{"formula": "TiZnIn2", "sg": "P4/mmm", "case": "Li substituting for Zn, 1 in 8", "xc": "GAM", "DOS within ~0.4 eV of EF [states/eV per atom]": 0.444}
{"formula": "Sc₁₀Ge₃Te₃", "sg": "P31m, #157", "xc": "HSE06", "DOS within ~0.4 eV of EF [states/eV per atom]": 0.597}
{"formula": "RhZn₇", "sg": "Fm3̄m, #225", "case": "Ir_Rh, 1/4 substitution", "xc": "r²SCAN", "DOS within ~0.4 eV of EF [states/eV per atom]": 0.330}
{"formula": "CsCu₄S₃", "sg": "P4/mmm, #123", "case": "neutral Vac_Cs, 32-atom simulation cell", "xc": "HLE17", "DOS within ~0.4 eV of EF [states/eV per atom]": 0.596}